HfSnSe4 (P21/m), sheet, 1 layer | rev-vdW-DF2 | valence band maximum below the vacuum level: 5.96 eV
lithium barium arsenide Li₄BaAs₂ (R-3m, rhombohedral), (10-11) slab, film thickness 11.4 Å | r²SCAN | valence band maximum below the vacuum level: 3.13 eV
CdSiN₂ (Pna2₁, orthorhombic), (010) slab, film thickness 16.7 Å | HISS | valence band maximum below the vacuum level: 6.61 eV
NaLiTe (Pnma), (001) surface, 8.3 Å film | PBEsol | valence band maximum below the vacuum level: 3.97 eV
Cs₂PoI₆ (Fm-3m, cubic), (111) slab, film thickness 20.3 Å | r²SCAN | valence band maximum below the vacuum level: 6.05 eV
ordered Mg₀.₂₅Hg₀.₅Zn₀.₂₅S (R3m, rhombohedral), (11-20) slab, film thickness 6.0 Å | r²SCAN | valence band maximum below the vacuum level: 6.09 eV
potassium scandium sulfide KScS₂ (R-3m, rhombohedral), (11-20) slab, film thickness 3.8 Å | HSE06 | valence band maximum below the vacuum level: 5.96 eV
TeP2O6F2 (P-3), sheet, 2 layers | N12-SX | valence band maximum below the vacuum level: 8.22 eV
cesium mercury gallium telluride CsHg₂GaTe₄ (I222, orthorhombic), (001) slab, film thickness 18.9 Å | HSE06 | valence band maximum below the vacuum level: 5.78 eV
magnesium niobium oxide Mg₂Nb₂O₇ (C2/m, monoclinic), (110) slab, film thickness 10.4 Å | HSE06 | valence band maximum below the vacuum level: 8.26 eV
KSnFI2 (P21/m), sheet, 2 layers | HISS | valence band maximum below the vacuum level: 6.28 eV
In4AlAs2Sb3 (Imm2), (100) surface, 8.9 Å film | r²SCAN | valence band maximum below the vacuum level: 4.84 eV
ordered Sn₀.₂₅Ge₀.₇₅ (I-42d, tetragonal), (110) slab, H-capped slab of thickness 10.4 Å | HSE06 | valence band maximum below the vacuum level: 4.65 eV
Na₆OTe₂ (P-3m1, trigonal), (10-10) slab, film thickness 17.6 Å | r²SCAN | valence band maximum below the vacuum level: 4.65 eV
ZrSnS4 (C2/m), sheet, 2 layers | HSE06+D3(BJ) | valence band maximum below the vacuum level: 7.26 eV
gold copper gallium oxide AuCuGa₂O₄ (P-6m2, hexagonal), (11-20) slab, film thickness 7.5 Å | HSE06 | valence band maximum below the vacuum level: 5.04 eV
LiC₂HO₂ (P-1, triclinic), (010) slab, film thickness 14.1 Å | HSE06 | valence band maximum below the vacuum level: 7.36 eV
beryllium copper iodide BeCu₂I₄ (I-42m, tetragonal), (101) slab, film thickness 5.3 Å | r2SCAN+D4 | valence band maximum below the vacuum level: 5.44 eV
ordered PbS₀.₅Se₀.₅ (I4₁/amd, tetragonal), (110) slab, film thickness 8.5 Å | PBEsol | valence band maximum below the vacuum level: 4.67 eV
barium ruthenium oxide BaRu₂O₈ (C2/m, monoclinic), (110) slab, film thickness 14.1 Å | HSE06 | valence band maximum below the vacuum level: 7.14 eV
cobalt aluminum fluoride CoAlF₆ (R-3, rhombohedral), (10-10) slab, film thickness 7.2 Å | r²SCAN | valence band maximum below the vacuum level: 9.09 eV
lead tin sulfide Pb₂SnS₃, slab model of the (100) surface, approximately 8 Å thick, {110} in cubic notation, with cadmium replacing the outermost lead | r2SCAN+rVV10 | valence band maximum below the vacuum level: 5.14 eV
ZnGePAs (Cc), (010) surface, 7.8 Å film | PBEsol | valence band maximum below the vacuum level: 5.14 eV
calcium yttrium selenide CaY₂Se₄ (Imma, orthorhombic), (110) slab, film thickness 8.7 Å | PBEsol | valence band maximum below the vacuum level: 5.17 eV
lutetium bismuth oxide LuBiO₃ (Pnma, orthorhombic), (100) slab, film thickness 12.2 Å | HSE06 | valence band maximum below the vacuum level: 6.11 eV
calcium yttrium copper telluride CaYCuTe₃ (P2₁/m, monoclinic), (010) slab, film thickness 4.2 Å | BLYP | valence band maximum below the vacuum level: 4.67 eV
Sb₆SSe₃Te₅ (Cm, monoclinic), free-standing 2D crystal, 1-layer slab | HISS (remark: doubtful) | valence band maximum below the vacuum level: 5.53 eV
CaAgAsO₄ (I-4, tetragonal), (100) slab, film thickness 8.4 Å | HSE06 | valence band maximum below the vacuum level: 6.82 eV
GeSi₅ (Pmn2₁, orthorhombic), (010) slab, H-capped slab of thickness 11.6 Å | HSE06 | valence band maximum below the vacuum level: 5.05 eV
ZnRhF6 (R-3), (10-10) surface, 5.8 Å film | r²SCAN | valence band maximum below the vacuum level: 8.44 eV
calcium tin telluride CaSn₂Te₃ (P-3m1, trigonal), (11-20) slab, film thickness 8.9 Å | LDA | valence band maximum below the vacuum level: 4.80 eV
potassium sodium zinc selenide KNaZnSe₂, slab model of the (001) surface, slab thickness of about 8 Å, surface indexed in the ordered cell | HISS | valence band maximum below the vacuum level: 5.50 eV